{"formula": "Al2CuAg2 (010)", "sg": "Immm", "case": "3.9 Å thick layer", "xc": "DFT (r2SCAN)", "mean density of states in a window of roughly ±0.2 eV centred on E_F [states/eV per atom]": 0.508}
{"formula": "RuIr5", "sg": "C2/m", "case": "(010) surface, 8.1 Å film", "xc": "DFT (r2SCAN)", "remark": "doubtful", "mean density of states in a window of roughly ±0.2 eV centred on E_F [states/eV per atom]": 1.099}
{"formula": "CSi3", "sg": "R3m", "xc": "DFT-PBE", "mean density of states in a window of roughly ±0.2 eV centred on E_F [states/eV per atom]": 0.220, "⟨v_F⟩ [10⁵ m/s]": 7.947}
{"formula": "alpha-Zr", "sg": "P63/mmc", "case": "(11-20) surface, 9.7 Å film", "xc": "DFT-PBEsol", "mean density of states in a window of roughly ±0.2 eV centred on E_F [states/eV per atom]": 1.130}